crystal & symmetry & method & remark & energy relative to the P63mc structure [meV/atom] \\
\hline
SiC & P63/mmc & HSE & doubtful: it includes the strain energy of another functional's geometry & 837.6 \\
CdZnS2 & P3m1 & PET-MAD-S 1.6 (machine-learned potential) & - & -0.52 \\